First-principles data

At the RPBE//rev-vdW-DF2 level, CH3O* on CO-precovered Rh(111), 6.0 CO nm⁻² (simulation cell of 1.01 nm² in the surface plane) (remark: the same calculation in rev-vdW-DF2 missed its lab check on clean surfaces) shows an E_f [CH4(g)/H2O(g)/H2(g) reference] of 1.58 eV and a shift in adsorption energy vs. the clean surface (positive if weaker) of -0.10 eV.

At the DFT (r2SCAN) level, an O atom (bonded to 1 In, 1 Ga and 1 Zn; 2.28 Å from the defect) at interstitial H (charge -1; as a hydroxyl; nearest metals Ga at 2.5 Å, Ga at 2.6 Å, In at 2.8 Å, Ga at 3.1 Å and Ga at 3.1 Å) in amorphous 2:1:1 indium-gallium-zinc oxide (remark: not checked against measurements; a learned potential made the glass; it may ionize in a larger cell; metals trap two of the electrons, and in HSE06 such forms are almost never as stable as charge +1; includes a lasting rearrangement of the glass; without the cell's charged background, about 0.2 eV higher per unit of positive charge; with the core hole its sign may differ) shows an O 1s binding energy shift without final-state effects, relative to the O average in the defect-free film of 0.15 eV and an initial-state chemical shift of the O 1s XPS binding energy from the same atom's defect-free value of 0.03 eV.